Calculated properties

Crystal  Space group  Functional  Result
Zr3Co4Si4  Immm  DFT (LDA)  cell volume per atom 13 Å^3/atom
YGeTe3  R-3, no. 148  DFT (r2SCAN)  modulus of rigidity 11 GPa; modulus of elasticity 27 GPa